First-principles data

orthorhombic ordered In₀.₂₅Al₀.₇₅P₀.₅As₀.₅ [No. 25] (at 1 GPa) was studied in r²SCAN, where its longest distance from Al to its first shell of neighbours equals 2.446 Å and its change in volume equals -1.241 %. orthorhombic Al₃PAsBi [No. 44] was studied in GGA-PBEsol, where its volume equals 24.7 Å³/atom. cubic perovskite cesium germanium iodide was studied in r²SCAN, where its bulk modulus equals 20 GPa. Within GGA-PBEsol, trigonal In₆As₅N [No. 157] (biaxially strained by +2.4% in the (0001) plane) is found to have a volume of 26.4 Å³/atom.